DFT results

crystal & space group & system & functional & remark & result \\
\hline
La$_3$SbS$_6$ & No. 36 & Mg-on-La substitution, Wyckoff position 8b at (0.19, 0.4, 0.08) & r²SCAN+rVV10 with HSE06 band edges & further charges may be stable & (0/-) CTL above the VBM 0.63 eV; (0/-) CTL below the CBM 1.35 eV \\
Sr2CaO3 & P-3m1 & Li on Ca's site & r²SCAN with HSE06 band edges & - & number of unpaired spins in charge state +2 1; number of unpaired spins in charge state +1 0.00; number of unpaired spins in charge state 0 1; number of unpaired spins in charge state -1 0.00 \\
Mg4VO5 & I4/m & (110) surface, ending in MgO over MgO and VO, from the bulk band edges & HSE & - & ionization potential 3.23 eV \\
(001) La$_3$Ta$_2$N$_6$ surface & No. 139 & top layer N, then La & r²SCAN & - & E$_{surf}$ 1.09 J m-2 \\
Y2Te3 & R-3m & interstitial Y, in the growth that favours it most & r²SCAN+rVV10 with HSE06 band edges & further charges may be stable & formation energy (charge +3, Fermi level at VBM) -1.66 eV; formation energy (charge +2, Fermi level at VBM) -1.05 eV; formation energy (charge +1, Fermi level at VBM) -0.06 eV \\
monoclinic ZrO$_2$ & No. 14 & pair made of an Al-on-Zr substitution and a C-on-O substitution & HSE & - & pairing energy (E$_F$ = E$_v$ + E$_g$/2, energy released on pairing) 3.19 eV; pairing energy (n-type limit, E$_F$ = E$_c$, energy released on pairing) -0.33 eV; pairing energy (neutral defects, energy released on pairing) 3.41 eV \\
Sr$_2$MgSb$_2$ & No. 36 & O-on-Sb substitution, 4a (0, 0.17, 0.74) & r²SCAN+rVV10 with HSE06 band edges & - & number of unpaired spins in charge state +1 0.00; number of unpaired spins in charge state 0 1; number of unpaired spins in charge state -1 0.00 \\
LaCuTeSe & P21/c & (011) surface, ending in Cu over Te & r²SCAN+rVV10 & - & mean tensile surface stress (τ$_{11}$ + τ$_{22}$)/2 0.6 N/m \\